formula & space group & functional & heat of formation [eV per atom] & experiment \\
\hline
HfO2 & P4/nbm & DFT-HSE06 & -3.58 & HfO2 (monoclinic, P21/c): formation enthalpy = -1117.6 kJ/mol (298 K, combustion calorimetry) \\